Computed values

tetragonal La2Hf2O5Te2 (space group #139), temp. 300 K | r2SCAN+rVV10 | κ_L along a: 9.6 W m⁻¹ K⁻¹ | κ_ph ∥ b: 9.6 W m⁻¹ K⁻¹ | LTC along the c-axis: 2.4 W m⁻¹ K⁻¹
monoclinic SrSn(PO4)2 (space group #15) | r²SCAN | phonon cutoff frequency: 1212 cm⁻¹ | highest zone-centre LO frequency: 1212 cm⁻¹ | average phonon frequency ⟨ω⟩: 480 cm⁻¹ | Debye temperature from the mean phonon frequency: 920 K | largest phonon DOS gap: 249 cm⁻¹ | ZPVE: 89.2 meV/atom
orthorhombic C4H14F5N2Sc (space group #72), conduction electrons | r2SCAN with spin–orbit coupling | Seebeck coefficient at 600 K and a carrier concentration of 1e+18 cm⁻³: -818 μV K⁻¹ | Seebeck coefficient at 600 K and a carrier concentration of 1e+19 cm⁻³: -620 μV K⁻¹ | Seebeck coefficient at 600 K and a carrier concentration of 1e+20 cm⁻³: -421 μV K⁻¹ | Seebeck coefficient at 600 K and a carrier concentration of 1e+21 cm⁻³: -219 μV K⁻¹
cubic Sr3LaP3 (space group #198) | r2SCAN+rVV10 | phonon cutoff frequency: 297 cm⁻¹ | highest zone-centre LO frequency: 297 cm⁻¹ | average phonon frequency ⟨ω⟩: 153 cm⁻¹ | Debye temperature from the mean phonon frequency: 294 K | largest phonon DOS gap: 32 cm⁻¹ | ZPVE: 28.5 meV/atom